First-principles data

Q: What does HSE06 give for SrAl2SiO3N2 (space group P2_12_12_1)?
A: The calculated minimum direct band gap is 5.29 eV and the calculated band gap with SOC is 5.29 eV.

Task: estimate the r2SCAN result for Ni5Be3 (space group Cmmm).
Answer: density ρ 7.20 g/cm³, formation energy with respect to competing phases 64 meV/atom, crystal binding energy relative to isolated atoms 4.61 eV per atom and density of states at the Fermi level 0.45 per eV per atom

Task: estimate the r2SCAN result for Sc5Se4 (space group I4/m) (remark: the magnetic order is undecided).
Answer: net spin moment 0.0 μ_B/atom

Q: What does r2SCAN give for BiMg2O2(PO4) (space group Cmcm)?
A: The formation energy is -2.5 eV per atom.

Task: estimate the r2SCAN result for brezinaite (Cr3S4) (space group C2/m).
Answer: incompressibility 76 GPa

Q: What does r²SCAN+D4 give for GaGeSe (space group R-3m)?
A: The formation energy is -0.4 eV per atom.

Q: What does r2SCAN give for huanzalaite (magnesium tungstate)?
A: The O vacancy formation energy E_vac at the surface is 5.45 eV.

Q: What does r2SCAN give for Ba2Zr2O5 (space group P4/mmm)?
A: The formation energy is -3.2 eV per atom.

Q: What does r²SCAN+rVV10 give for Sn2Te2Se (space group R-3m)?
A: The incompressibility is 34 GPa.

Q: What does HSE06 give for Li2MgGeTe4 (space group I-4)?
A: The calculated minimum direct band gap is 2.14 eV and the calculated band gap with SOC is 1.67 eV.

Task: estimate the HSE06+D3 result for AgMg2AlTe4 (space group I-42m).
Answer: formation energy -0.7 eV per atom

Q: What does r²SCAN+U give for Sr7Mn4O15 (space group P2_1/c)?
A: The atomic volume is 13 Å3/atom.